{"compound": "ZnFe2AsO4", "space_group": "C2/c", "method": "r²SCAN+U", "field gradient Vzz (Zn) [×10²¹ V/m²]": -16.3, "field gradient's asymmetry (Zn)": 0.36, "quadrupole coupling size (Zn) [MHz]": 48.0, "highest NQR line (Zn) [MHz]": 14.0, "field gradient Vzz (As) [×10²¹ V/m²]": -33.4, "field gradient's asymmetry (As)": 0.03}